Calculated properties

The (110) facet of Ti3Cu (space group #123) (4.0 Å thin film) was studied in r2SCAN, where its surface energy per unit area equals 1.85 J m⁻².

Within PET-MAD-S 1.6 (machine-learned potential), the (010) surface of Hg3STe2 (space group Imm2) (20.1 Å film) is found to have a surface energy per unit area of 0.16 J m⁻².

The (10-10) facet of Mg3Y3PtPd2 (space group #189) (12.6 Å thin film) was studied in PET-OMat-S (machine-learned potential), where its surface energy per unit area equals 1.00 J m⁻².

The (110) facet of Hf5Ru4In (space group #123) (4.5 Å thin film) was studied in HSE06 (remark: doubtful: it includes the strain energy of another functional's geometry), where its surface energy per unit area equals 2.05 J m⁻².